## [Sr(C<sub>6</sub>H<sub>5</sub>O<sub>2</sub>)(H<sub>2</sub>O)<sub>7</sub>]+ (solvent: water), square antiprismatic, singlet, ligand bound by 1 phenolic O, protonated at phenolic O; ligand, in any protonation state: catecholate
ωB97M-V/SMD//B3LYP-D4 with no outer waters results
Wiberg bond order from strontium to the ligand's phenolic O: 0.06
lowest Wiberg index between strontium and an aqua ligand: 0.04
highest WBI among the Sr–H2O bonds: 0.05